Calculated properties

gas-phase reaction between MoBr<sub>4</sub> and CH<sub>3</sub> yielding MoBr<sub>3</sub> and CH<sub>3</sub>Br by abstraction by ωB97X-D3(BJ) → bond length r(Mo–Br) (reactant 1, reacting bond) 2.36 Å, Mayer bond order of the first reactant's reacting molybdenum–bromine bond 1.17, net charge on the Mo atom in reactant 1 by Hirshfeld partitioning 0.49 e
gaseous MoOBr by PBE0-D3(BJ) → d(Mo-Br), central atom to ligand 2.425 Å, d(Mo-O), central atom to ligand 1.661 Å, partial charge on the central Mo from intrinsic atomic orbitals 0.93 e, central-atom Mo net charge from Bader charge analysis 1.38 e
the gas-phase ligand exchange MoO2Br2 + BH3 → MoH(O)2Br + BH2Br by ωB97X-D3(BJ) → bond length r(Mo–Br) (reactant 1, reacting bond) 2.38 Å, Mayer bond order of the first reactant's reacting molybdenum–bromine bond 1.03, net charge on the Mo atom in reactant 1 by Hirshfeld partitioning 0.83 e, B–H bond length (reacting bond, second reactant) 1.20 Å, B–H Mayer bond order in the second reactant (reacting bond) 0.98, q<sub>Hirshfeld</sub>(B) in reactant 2 0.18 e